{"compound": "orthorhombic TlGaAs2", "space_group": "Pmc21", "system": "species: O2", "method": "r²SCAN+rVV10", "energy given off on taking up O2 [eV per molecule]": 6.00, "mass that the first step takes up as O2 [%]": 5.7}
{"compound": "Sc2NbC2", "space_group": "P3m1", "method": "r²SCAN+rVV10", "volume [Å³/atom]": 14.6}
{"compound": "monoclinic Si3O4NCl", "space_group": "Cm", "method": "r2SCAN", "net moment [μB/atom]": 0.00}
{"compound": "orthorhombic LiCuZrS3", "space_group": "Cmcm", "method": "r²SCAN+rVV10", "theoretical band gap [eV]": 0.72}
{"compound": "rhombohedral Ca4SiO6", "space_group": "R-3c", "system": "element: Ca", "method": "r²SCAN, harmonic", "root-mean-square displacement of Ca along one axis at 298 K by r2SCAN [Å]": 0.075}
{"compound": "tetragonal NaNdTiO4", "space_group": "P4/nmm", "method": "r2SCAN", "volume [Å³/atom]": 12.9}
{"compound": "KPt2S3", "space_group": "R-3m", "method": "r2SCAN", "theoretical least direct gap [eV]": 1.42}
{"compound": "cubic PdCuAl2", "space_group": "Fm-3m", "method": "r2SCAN", "root-mean-square Fermi velocity [10⁵ m/s]": 12.33}